Computed values

Task: estimate the PBE result for AlYO3(11-20) (space group P3m1, trigonal) (5.0 Å film).
Answer: ionisation energy 6.02 eV

Task: estimate the PBE result for MgZrRuGa(110) (space group F-43m, cubic) (4.5 Å film).
Answer: electronic density of states near the Fermi level (within about 0.2 eV) 1.283 states/eV per atom

Q: What does HSE06@PBE give for MgHg2S2Se(11-20) (space group P3m1, trigonal) (8.5 Å film)?
A: The calculated band gap is 2.03 eV.

Q: What does PBEsol give for WCrSi4(010) (space group C2/m, monoclinic) (9.4 Å film) (remark: doubtful)?
A: The specific surface energy is 2.96 J/m2.

Q: What does LDA give for a 2D sheet of Cd3Br4Cl2 (space group P-1, triclinic) (1 layer) (remark: doubtful)?
A: The directional harmonic mean hole mass ⟨1/mh*⟩⁻¹ is 1.421 mₑ.

Task: estimate the PBE+D3(BJ) result for a 2D sheet of WSSe (space group P-3m1, trigonal) (1 layer).
Answer: cleavage energy Ecl 0.57 J/m2

Q: What does r²SCAN give for ScNbO4(001) (space group I41/a, tetragonal) (10.6 Å film)?
A: The electron affinity (EA) is 4.28 eV.

Q: What does r²SCAN give for the (010) surface of YSc3InN5 (space group Imm2) (6.9 Å film) (remark: doubtful: it includes the strain energy of another functional's geometry)?
A: The specific surface energy is 1.13 J/m2.

Task: estimate the HSE06 result for ordered AlP0.5As0.5(11-20) (space group R3m, rhombohedral) (9.9 Å film).
Answer: calculated direct band gap 1.972 eV

Task: estimate the PBE+D3(BJ) result for a sheet of W2MoS4Se2 (space group Cm) (1 layer) (remark: doubtful).
Answer: me* 0.48 mₑ

Q: What does HSE06 give for a 2D sheet of ordered HfSe0.25S0.75Te (remark: doubtful)?
A: The electron affinity (EA) is 4.65 eV.

Task: estimate the PBEsol result for the (001) surface of TiAl2 (space group I41/amd) (12.1 Å film).
Answer: specific surface energy 1.77 J/m2

Task: estimate the PBEsol result for LiCo3Fe3Si2Ge2 (space group R3m, rhombohedral).
Answer: electronic density of states near the Fermi level (within about 0.4 eV) 0.789 states/eV per atom, spin polarization near the Fermi level -40.38 % and maximum local spin moment 1.800 Bohr magnetons

Q: What does HSE03 give for MgZnHgTe3(100) (space group Imm2, orthorhombic) (11.2 Å film)?
A: The calculated band gap is 1.80 eV.

Q: What does LDA give for a 2D sheet of PbMnCl2I2 (space group P2/m, monoclinic) (2 layers)?
A: The total magnetic moment per atom is 0.83 Bohr magnetons per atom.

Q: What does PBE give for a neutral missing Cu atom in IrCuAl4 (space group I422, tetragonal) (24-atom cell, from the pure elements) (remark: doubtful: it includes the strain energy of another functional's geometry)?
A: The E_form is 0.87 eV.

Task: estimate the PW91 result for a film with its surfaces parallel to the (001) planes of TiSi2 (about 9 Å thick, with Ta for the outermost Ti).
Answer: calculated band gap 0.00 eV

Q: What does r2SCAN+D3(BJ) give for rock salt NaF(001) (11.3 Å film)?
A: The ionisation energy is 7.21 eV.

Task: estimate the PBE result for TiSnS4 (space group Imma, orthorhombic).
Answer: E_f -0.76 eV per atom

Q: What does PBEsol give for Hf2Ti2NbN5(010) (space group Imm2, orthorhombic) (6.6 Å film)?
A: The mean nearest-neighbor separation is 2.110 Å, the film thickness (nucleus to nucleus) is 4.585 Å and the smallest interatomic separation is 2.008 Å.

Q: What does revPBE give for GaAlNAs(11-20) (space group R3m, rhombohedral) (5.3 Å film)?
A: The ionisation energy is 4.64 eV.

Q: What does PBE give for RhCo4Ni2(11-20) (space group R3m, rhombohedral) (5.1 Å film)?
A: The workfunction is 4.42 eV.

Q: What does r²SCAN give for a neutral Se vacancy (site 4 of 5) in Hf2Sn2S3Se5 (space group Pm) (24-atom cell) (remark: doubtful)?
A: The net spin magnetic moment per cell is 0.222 Bohr magnetons and the maximum local spin moment is 0.048 Bohr magnetons.

Q: What does PBE give for Sn2Ge2C(010) (space group Cm, monoclinic) (7.9 Å film)?
A: The ionisation energy is 4.32 eV.